TiInCuS4 (Imma) / r2SCAN meta-GGA / average volume per atom 19.4 Å³/atom
Sr4Al6O12(SO4) (I-43m) / r2SCAN meta-GGA / ΔE_hull 23 meV/atom / E_coh per atom 5.96 eV per atom / calculated density 3.27 g/cm3
Zr5As2Te4 (R-3m) / r2SCAN+rVV10 / average volume per atom 24.4 Å³/atom
Zn2Au4MgBa (R-3m) / r2SCAN meta-GGA / shear modulus μ 19.6 GPa / Young modulus 53.3 GPa / transverse contraction ratio 0.36 / calculated density 10.7 g/cm3 / bulk modulus B 60.6 GPa / universal elastic anisotropy index 2.3
NaSrIrH6 (F-43m) / r2SCAN meta-GGA / ΔE_hull 0.0 meV/atom / E_coh per atom 3.32 eV per atom / calculated density 4.96 g/cm3 / formation energy with SOC -0.650 eV per atom
C9H3FMn2O6 (C2/c) / HSE06 hybrid DFT / computed energy band gap 3.71 eV
Pd4Si (Fdd2) / r2SCAN meta-GGA / reflectance (λ = 450 nm) 51 % / reflectance (λ = 550 nm) 55 % / reflectance (λ = 633 nm) 58 % / reflectance (λ = 650 nm) 59 %
SnAu8Cu2 (C2/m) / r2SCAN meta-GGA / ρλ product along the least favorable axis 13.2 ×10⁻¹⁶ Ω m²